Within binary-encounter-Bethe (BEB) theory on G0W0 levels//ωB97X-D3(BJ), gaseous In(allyl)3 (name: tris(allyl)indium) (remark: not checked against measurements) is found to have a peak position of the electron-impact ionization cross section of 70 eV.